r2SCAN+rVV10 gives a lone Co adatom on the Ru-alloyed Ta(110) surface, with Ru in 25% of top-layer sites (remark: not checked against measurements; the added element's arrangement is assumed) a surface migration energy by the hopping mechanism, easiest direction of 0.769 eV and an activation energy for adatom exchange with a surface atom of 0.990 eV.